Computed values

## fluorinated α-Al2O3(0001), with 5.1 terminal F and 5.1 bridging F per nm², surface O atom (bonded to 3 Al; 2.4 Å below the surface's top heavy atom; one of 14 alike)
PBEsol ΔSCF on r2SCAN+rVV10 geometries results
remark: its lab check passed, but had no case like this
core-level O 1s binding energy (from the vacuum level, calibrated to one measured line): 539.16 eV
core-level O 1s binding-energy shift (relative to the substrate's own line): -0.28 eV

## C2H2 adsorbed on the Si/Ti-terminated Ti5Si3(0001) surface
RPBE//rev-vdW-DF2 results
remark: the same calculation in rev-vdW-DF2 missed its lab check; its magnetic state may differ from rev-vdW-DF2's; the program warned about an electronic state
adsorption energy (negative if bound): -3.49 eV
formation energy (against CH4(g) and H2(g)): 1.04 eV

## amorphous 4:2:3 indium-gallium-zinc oxide, O atom (bonded to 3 In; 2.79 Å from the defect) at interstitial H (charge -1; as a hydroxyl; nearest metals Zn at 2.4 Å, In at 2.6 Å, In at 2.6 Å, In at 3.0 Å and In at 3.0 Å)
LAK on r2SCAN geometries results
remark: such values missed their lab check; a learned potential made the glass; it may ionize in a larger cell; metals trap two of the electrons, and in HSE06 such forms are almost never as stable as charge +1; includes a lasting rearrangement of the glass
quadrupole coupling C_Q of ¹⁷O: 4.99 MHz

## amorphous Ga-Zn oxide (Ga:Zn = 2:1), O atom (bonded to 3 Ga and 1 Zn; 3.63 Å from the defect) at interstitial H (charge +1; as a hydroxyl; nearest metals Zn at 2.2 Å, Zn at 2.4 Å, Zn at 2.5 Å, Ga at 2.7 Å and Zn at 2.9 Å)
r2SCAN meta-GGA results
remark: not checked against measurements; a learned potential made the glass; without the cell's charged background, about 0.2 eV higher per unit of positive charge; with the core hole its sign may differ
initial-state O 1s binding-energy shift (relative to its element's mean in the defect-free film): 0.20 eV
initial-state O 1s binding-energy shift (relative to the same atom without the defect): 0.13 eV

## bare Cu(111) slab, one impact of a neutral 15 eV Ar atom, incident along the normal, aimed at a point 0.1 Å from the middle of the widest gap between the top atoms, on a line that passes 1.36 Å from Cu at the top and 1.47 Å from Cu at the top, slab at 0 K, at the moment of the greatest force on the projectile
PBEsol on r2SCAN geometries results
remark: not checked against measurements; one trajectory, not a mean
potential energy (relative to the slab at rest and the projectile far away): 8.67 eV

## the reaction CH3C(CH2)CH2* → CH3C(CH)CH2* + H* on Al/Ni-terminated NiAl(110)
optB88-vdW//rev-vdW-DF2 results
remark: the same calculation in rev-vdW-DF2 missed its lab check
activation barrier from the adsorbed reactant: 0.97 eV

## reaction Ta(HF)N* → TaN* + HF* on N-terminated ε-TaN(10-11)
harmonic transition-state theory on r2SCAN+rVV10//rev-vdW-DF2 results
remark: the same calculation in rev-vdW-DF2 missed its lab check on barriers; a reactant or product has no intact minimum
log10 of the forward rate constant in s⁻¹ (200 °C): 8.3
log10 of the forward rate constant in s⁻¹ (300 °C): 9.1
log10 of the forward rate constant in s⁻¹ (400 °C): 9.7

## amorphous 1:3:2 indium-gallium-zinc oxide, O atom (neighbours Ga at 1.83 Å (which has 4 O), Zn at 1.92 Å (4 O), Zn at 1.92 Å (4 O); 3.5 Å from the defect) at an O vacancy (charge 0; the missing O was bonded to 2 In and 1 Ga; nearest metals Ga at 1.6 Å, In at 1.7 Å, In at 2.2 Å, Zn at 2.7 Å and Ga at 2.7 Å), 1 eV broadening, energy scale calibrated to ZnO's measured peak
LAK with a full core hole on r2SCAN geometries results
remark: such values missed their lab check; a learned potential made the glass
onset of the O K-edge absorption (where the cross-section reaches 0.25 Mb): 532.24 eV
centroid of the O K-edge absorption (over 528 to 548 eV): 538.69 eV
peak energy of the O K-edge absorption (1st of 4 peaks): 534.6 eV
peak energy of the O K-edge absorption (2nd of 4 peaks): 536.4 eV
peak energy of the O K-edge absorption (3rd of 4 peaks): 541.9 eV
peak energy of the O K-edge absorption (4th of 4 peaks): 545.1 eV

## SiO2(101) surface (α-cristobalite) bearing 4.9 OH/nm² as single silanols, reaction O-H* + GaMe3 → O-GaMe2* + CH4 (first ligand exchange), 1.63 nm² cell
ωB97M-V//r2SCAN+rVV10 with a CCSD(T) cluster correction results
remark: r2SCAN+rVV10 missed its lab check on barriers
activation barrier (from the adsorbed state): 0.92 eV
transition-state energy (relative to the separated reactants): 0.12 eV
reverse barrier (from the adsorbed products): 1.78 eV
overall barrier (largest rise from any state to a later one, desorption included): 0.92 eV

## RhSi (space group Pnma), random substitution of rhodium by silicon, 6.0 per 100 lattice sites, or 12% of the Rh sites
r2SCAN on PBEsol geometries results
remark: a cell changed shape, which a film might not allow
rough share of the projected density of states at the Fermi level (on Si): 20 %
rough share of the projected density of states at the Fermi level (on Rh): 80 %

## gaseous Zn(iPr), name: isopropylzinc
binary-encounter-Bethe (BEB) theory on Hartree-Fock orbitals with an ωB97M-V threshold results
remark: not checked against measurements
total electron-impact ionization cross section at 8 eV: 0.255 Å²
total electron-impact ionization cross section at 10 eV: 0.819 Å²
total electron-impact ionization cross section at 12 eV: 1.46 Å²
total electron-impact ionization cross section at 15 eV: 2.61 Å²
total electron-impact ionization cross section at 20 eV: 5.03 Å²
total electron-impact ionization cross section at 30 eV: 8.43 Å²

## the gas-phase protolysis WCl6 + (CH3)2NNH2 → W(CH3N(CH3)NH)Cl5 + HCl
ωB97X-D3(BJ) results
W-N distance (new bond in the first product): 1.89 Å
W-N Mayer bond order (new bond in the first product): 1.74
Hirshfeld charge on the W in the first product: 0.56 e
H-Cl distance (new bond in the second product): 1.28 Å
H-Cl Mayer bond order (new bond in the second product): 0.99

## F⁺ + Pt + 2e⁻ channel in the electron ionization of gas-phase PtF
r2SCAN-D4//ωB97X-D3(BJ) results
remark: not checked against measurements; a ground state's spin is unsure
thermochemical threshold energy at 0 K: 21.13 eV

## gas-phase reaction WO2 → WO + O
optB88-vdW//PBE0-D3(BJ) results
remark: not checked against measurements; spin-orbit coupling is treated only roughly; a ground state's spin is unsure
reaction enthalpy at 298 K: 714.2 kJ/mol

## the gas-phase dissociation InMe2(OCH2CF3) → InMe2 + OCH2CF3
r2SCAN-D4//ωB97X-D3(BJ) results
remark: not checked against measurements
bond dissociation energy at 0 K: 3.51 eV

## bare CoSi2(111), ending in a Si-Co-Si trilayer, surface Co atom (bonded to 6 Si, and to C and Al of the adsorbate; 0.1 Å below the adsorbate-free surface's top heavy atom) beside intact adsorbed AlMe3, coverage 0.91 per nm²
RPBE ΔSCF on r2SCAN+rVV10 geometries results
remark: its lab check passed, but had no case like this; its calibration, in a metal, may not carry over; at best metastable, as a reacted form is lower
core-level Co 2p3/2 binding energy (from the Fermi level, calibrated to one measured line): 778.43 eV

## low-density amorphous InGaZnO4 (mass density 5.24 g/cm³) containing an F_i defect, at a site where it rests at charge -1 as a fluoride ion, with F bonded to Zn at 1.96 Å, Zn at 1.98 Å, Fermi level at the conduction band minimum, against ½F2
HISS results
remark: a learned potential made the glass; not checked against measurements; one site in one model
formation energy (charge -1): -4.19 eV

## clean wurtzite ZnO(10-10) surface, reaction ZnCl2* + NMe3(g) → ZnCl2(NMe3)* at a top Zn atom (originally bonded to 3 O), 1.34 nm² cell
ωB97M-V//r2SCAN+rVV10 results
remark: not checked against measurements; a state may be metastable
reaction energy of the ligand's uptake: -1.27 eV

## an isolated pair of neutral Xe and W atoms, lowest electronic state found, classical scattering by the repulsive part of the potential, by centre-of-mass energy
scalar-relativistic CCSD(T) results
remark: not checked against measurements; less sure, as one determinant describes the pair poorly
momentum-transfer cross section (at 100 eV): 6.00 Å²
momentum-transfer cross section (at 300 eV): 3.83 Å²
momentum-transfer cross section (at 1000 eV): 2.16 Å²

## two-atom system of uncharged Ni and Nb in free space, lowest electronic state found
scalar-relativistic r2SCAN results
energy of the next electron configuration found above the lowest (0.35 Å apart): 0.92 eV
energy of the next electron configuration found above the lowest (0.45 Å apart): 0.04 eV
energy of the next electron configuration found above the lowest (0.5 Å apart): 0.46 eV
energy of the next electron configuration found above the lowest (0.6 Å apart): 0.18 eV
energy of the next electron configuration found above the lowest (0.7 Å apart): 0.20 eV
energy of the next electron configuration found above the lowest (0.8 Å apart): 0.38 eV

## otherwise H-covered Ge(001)-2×1, with its top layer of Si, band of the Si-H stretch of SiH2 bonded to two Ge (the higher in wavenumber of 2 such; one mode per cell) at the reacting site before the step Cl* + H* → HCl(g) (with both atoms from the first of two neighbouring top atoms that aren't dimerised (SiH-Cl and SiH-H); each site atom also has an outer H), 2.6 nm² cell
DFT (PBEsol) results
remark: not checked against measurements
infrared intensity (per cell, field normal to the surface): 3.7 km/mol

## two-atom system of uncharged C and Co in free space, lowest electronic state found, classical scattering by the repulsive part of the potential, C striking Co at rest, by laboratory energy
scalar-relativistic r2SCAN results
remark: not checked against measurements
nuclear stopping cross section (at 120 eV): 59.0 eV Å²
nuclear stopping cross section (at 361 eV): 107 eV Å²
nuclear stopping cross section (at 1204 eV): 168 eV Å²
nuclear stopping cross section (at 3611 eV): 208 eV Å²

## tetragonal MoSi2(110) surface (Mo/Si-terminated) containing one As-on-Mo point defect 2.3 Å deep, As relaxes off the site
rev-vdW-DF2 results
remark: this method missed its lab check on pure metals; metastable, as a structure with a displaced host atom lies lower
substitution energy (As taken from gaseous AsH3 minus 3/2 H2, Mo returned to solid Mo): 3.05 eV
segregation energy (from the like site 4.6 Å deep, negative if this site is favored): -1.06 eV

## SiHF* → SiH* + F* on Rh(111)
RPBE//rev-vdW-DF2 results
remark: not checked against measurements
reaction energy (each species adsorbed separately): 1.18 eV

## substitutional Mn on Cu sites at the θ-CuAl2 (101)[010] symmetric tilt boundary, 1.08 solute atoms per nm²
r2SCAN + Landauer transport results
remark: this method missed its lab check on pure metals' clean boundaries; a lower structure of the clean boundary exists; the solute hardly binds there; the solute's site lies off the boundary plane; what a magnetic solute adds depends strongly on the functional; the functionals differ on the solute's moment; may not be converged
specific resistance of one spin channel alone (spin up): 1.40 fΩ m²
specific resistance of one spin channel alone (spin down): 1.64 fΩ m²

## Si–Br bond cleavage in SiH3-Br by F⁻ in aqueous solution, 3 further explicit waters, etchant at 1 mol/L, associative path
ωB97M-V/SMD//B3LYP-D4 results
remark: this method missed its lab check; the change with temperature is unreliable; rough, as its top isn't a saddle
Gibbs energy barrier at 80 °C (largest rise from the reactants or any minimum reached first): 38.3 kJ/mol
log10 of the Eyring rate per bond in s⁻¹ (80 °C, 1 mol/L of etchant): 7.2

## the gas-phase reaction Zr(NHMe)(OMe)3 → ZrH(OMe)3 + HN=CH2
PBE0-D3(BJ) results
remark: not checked against measurements; the saddle lies below the separated products
activation enthalpy at 298 K (one step): 179.6 kJ/mol
activation entropy at 298 K and 1 bar (one step): -23 J/(mol K)

## monoclinic HfO2 (space group P21/c), Pd at the Hf position (Pd_Hf), charge 0
r2SCAN meta-GGA results
remark: such values missed their lab check, which had only other elements
initial-state Hf 4f binding-energy shift from the perfect crystal (one atom 3.1 Å from the defect's centre): 0.04 eV
initial-state Hf 4f binding-energy shift from the perfect crystal (one atom 3.3 Å from the defect's centre): 0.10 eV
initial-state Hf 4f binding-energy shift from the perfect crystal (one atom 3.4 Å from the defect's centre, the lower in value of 2 sorts there): -0.03 eV
initial-state Hf 4f binding-energy shift from the perfect crystal (one atom 3.4 Å from the defect's centre, the higher in value of 2 sorts there): 0.05 eV
initial-state Hf 4f binding-energy shift from the perfect crystal (one atom 3.6 Å from the defect's centre, the lower in value of 2 sorts there): -0.21 eV
initial-state Hf 4f binding-energy shift from the perfect crystal (one atom 3.6 Å from the defect's centre, the higher in value of 2 sorts there): -0.12 eV

## wurtzite ZnO with Na on 4.17% of the cation sites and Y on 4.17% of the cation sites, stress-free, one quasi-random Zn44Na2Y2O48 cell
DFT (PBEsol) results
remark: not checked against measurements
lattice constant a: 3.269 Å
lattice constant c: 5.218 Å

## CHOH adsorbed on Ru(0001) precovered with 9.8 CO per nm², 1.02 nm² cell
rev-vdW-DF2 results
remark: this method missed its lab check on clean surfaces
formation energy (against CH4(g), H2O(g) and H2(g)): 0.90 eV

## polar orthorhombic (Pca21) Hf0.5Zr0.5O2 with Gd on 3.12% of the cation sites, Sc on 3.12% of the cation sites and compensating vacancies on 1.56% of the O sites, stress-free, one quasi-random Hf15Zr15GdScO63 cell, uniform polarization reversal with the polar and spacer layers swapping roles
r2SCAN+rVV10 results
mean travel of the anions relative to the cations: 0.531 Å
effective charge of an anion over its travel: -1.96 e

## an isolated pair of neutral Zn and Lu atoms, lowest electronic state found, relative to the separate atoms
scalar-relativistic Hartree-Fock results
remark: not checked against measurements
interaction energy (0.8 Å apart): 419.2 eV
interaction energy (0.9 Å apart): 250.4 eV
interaction energy (1 Å apart): 156.0 eV
interaction energy (1.1 Å apart): 99.89 eV
interaction energy (1.2 Å apart): 65.00 eV
interaction energy (1.3 Å apart): 43.12 eV